Crystal & Space group & Functional & Result \\
\hline
B2AlN3 & Cm & DFT-PBEsol & mass density 3.399 g cm⁻³; mean nearest-neighbor separation 1.610 Å; unit cell dimension a 10.16 Å; lattice constant b 2.733 Å; unit-cell parameter c 6.629 Å; ∠(a, c) of the conventional cell 105.7 degrees \\
VZr$_3$CN$_3$ & Amm2 & SCAN & near-Fermi-level density of states (DOS, window half-width ≈ 0.2 eV) 0.269 states/eV per atom; near-E$_F$ spin polarization 1.17 %; maximum spin magnetic moment on a single atom 1.629 μB \\